Calculated properties

[transition-state theory on HSE06-D3(BJ)//r2SCAN+rVV10] amorphous SiO₂ surface with an OH density of 4.1 nm⁻², reaction [C2H3O2]* + Mo(CO)6 → [C2H3O2]Mo(CO)5* + CO at a full inhibitor layer of acetic acid (bound by AcOH + OH* → C2H3O2* + H2O; 3.4 per nm²), 1.45 nm² cell, gas at 10 Pa (remark: not checked against measurements; from a constrained structure, not a true saddle; one patch of a glass that a learned potential made; the slab has a lower form; with estimated vibrations): log10 of the net rate per site in s⁻¹, ignoring competing reactions (150 °C) = -10.0, log10 of the net rate per site in s⁻¹, ignoring competing reactions (250 °C) = -8.1, log10 of the net rate per site in s⁻¹, ignoring competing reactions (350 °C) = -6.8
[transition-state theory on r2SCAN+rVV10] amorphous Al₂O₃ surface with an OH density of 7.2 nm⁻², reaction EtSH → SEt* + H* (by S-H scission; EtSH = ethanethiol), 1.11 nm² cell, gas at 10 Pa (remark: this method missed its lab check on sticking probabilities; one patch of a glass that a learned potential made; the product can fall back, so it assumes a further step that takes 1 s; the slab has a lower form; with estimated vibrations): log10 of the net rate per site in s⁻¹, ignoring competing reactions (150 °C) = -11.2, log10 of the net rate per site in s⁻¹, ignoring competing reactions (250 °C) = -11.7, log10 of the net rate per site in s⁻¹, ignoring competing reactions (350 °C) = -12.1, log10 of the net rate per site in s⁻¹, ignoring competing reactions (450 °C) = -12.3
[transition-state theory on rev-vdW-DF2//r2SCAN+rVV10] bare W(110), reaction Hf(NMe2)4 → C8H23HfN4* + H* (by C-H scission; Hf(NMe2)4 = tetrakis(dimethylamido)hafnium) at a full inhibitor layer of benzaldehyde (bound by benzaldehyde → C7H5O* + ½ H2; 2.0 per nm²), 1.48 nm² cell, gas at 10 Pa (remark: not checked against measurements; assumes that the H is carried off; with estimated vibrations): log10 of the net rate per site in s⁻¹, ignoring competing reactions (150 °C) = -3.7, log10 of the net rate per site in s⁻¹, ignoring competing reactions (250 °C) = -4.3, log10 of the net rate per site in s⁻¹, ignoring competing reactions (350 °C) = -4.7
[transition-state theory on r2SCAN+rVV10] amorphous Si3N4 with 4.3 NH2 and 4.3 NH per nm², reaction Ru(dmbd)(CO)3 → Ru(dmbd)(CO)2* + CO (Ru(dmbd)(CO)3 = tricarbonyl(2,3-dimethylbutadiene)ruthenium) at a full inhibitor layer of acetic acid (bound by AcOH + NH2* → C2H3O2* + NH3; 4.3 per nm²), less one molecule per cell,, 1.16 nm² cell, gas at 10 Pa (remark: not checked against measurements; an unconfirmed saddle; its edge-sharing tetrahedra may be unusually reactive; one patch of a glass that a learned potential made; the separated products may be too high; the slab has a lower form; with estimated vibrations): log10 of the net rate per site in s⁻¹, ignoring competing reactions (150 °C) = -15.1, log10 of the net rate per site in s⁻¹, ignoring competing reactions (250 °C) = -12.3, log10 of the net rate per site in s⁻¹, ignoring competing reactions (350 °C) = -10.4
[transition-state theory on r2SCAN+rVV10] bare Ru(0001), reaction Ru(EtCp)2 → C14H17Ru* + H* (by C-H scission; Ru(EtCp)2 = bis(ethylcyclopentadienyl)ruthenium) at a full inhibitor layer of butanal (bound by butanal → C4H7O* + ½ H2; 3.8 per nm²), less one molecule per cell,, 1.57 nm² cell, gas at 10 Pa (remark: not checked against measurements; assumes that the H is carried off; the inhibitors move aside, over an unknown barrier; with estimated vibrations): log10 of the net rate per site in s⁻¹, ignoring competing reactions (150 °C) = 4.2, log10 of the net rate per site in s⁻¹, ignoring competing reactions (250 °C) = 4.1, log10 of the net rate per site in s⁻¹, ignoring competing reactions (350 °C) = 4.1
[transition-state theory on optB88-vdW//r2SCAN+rVV10] amorphous HfO₂ surface with an OH density of 6.7 nm⁻², reaction [C5H7O2]* + Hf(OtBu)4 → OtBu* + [C5H7O2]Hf(OtBu)3* (Hf(OtBu)4 = tetrakis(tert-butoxo)hafnium) at a full inhibitor layer of acetylacetone (enol) (bound by Hacac + OH* → C5H7O2* + H2O; 3.3 per nm²), less one molecule per cell,, 1.19 nm² cell, gas at 10 Pa (remark: not checked against measurements; an unconfirmed saddle; crowded by its periodic images; one patch of a glass that a learned potential made; the product can fall back, so it assumes a further step that takes 1 s; with estimated vibrations): log10 of the net rate per site in s⁻¹, ignoring competing reactions (150 °C) = -18.2, log10 of the net rate per site in s⁻¹, ignoring competing reactions (250 °C) = -18.8, log10 of the net rate per site in s⁻¹, ignoring competing reactions (350 °C) = -19.2
[transition-state theory on rev-vdW-DF2//r2SCAN+rVV10] bare Cu(111), reaction [C4H9S]* + Hf(NMe2)4 → NMe2* + [C4H9S]Hf(NMe2)3* (Hf(NMe2)4 = tetrakis(dimethylamido)hafnium) at a full inhibitor layer of diethyl sulfide (bound by Et2S → C4H9S* + ½ H2; 2.7 per nm²), 1.48 nm² cell, gas at 10 Pa (remark: not checked against measurements; the product can fall back, so it assumes a further step that takes 1 s; with estimated vibrations): log10 of the net rate per site in s⁻¹, ignoring competing reactions (150 °C) = -30.6, log10 of the net rate per site in s⁻¹, ignoring competing reactions (250 °C) = -28.3, log10 of the net rate per site in s⁻¹, ignoring competing reactions (350 °C) = -26.7
[transition-state theory on rev-vdW-DF2//r2SCAN+rVV10] O-terminated TiN(111) with 1 ML O on the sites of the next N layer and H on 1/3 of the O atoms, reaction O-H* + MoO2Cl2 → O-MoO2Cl* + HCl at a full inhibitor layer of trimethoxy(propyl)silane (bound by Si(nPr)(OMe)3 + H* → SiC5H13O2* + CH4O; 1.8 per nm²), less one molecule per cell,, 1.62 nm² cell, gas at 10 Pa (remark: not checked against measurements; from a constrained structure, not a true saddle; the products lie above the transition state; with estimated vibrations): log10 of the net rate per site in s⁻¹, ignoring competing reactions (250 °C) = 4.0, log10 of the net rate per site in s⁻¹, ignoring competing reactions (400 °C) = 3.3, log10 of the net rate per site in s⁻¹, ignoring competing reactions (550 °C) = 2.7